Simulation summary

compound, symmetry, system, functional, (+2/+3) level relative to the valence band maximum [eV], (+2/+3) level's depth below the conduction band minimum [eV]
Li4Ta3NbO12, R3, "point defect N_O, 9b site (0.05, 0.34, 0.61)", DD-RSH-CAM, 2.54, 3.80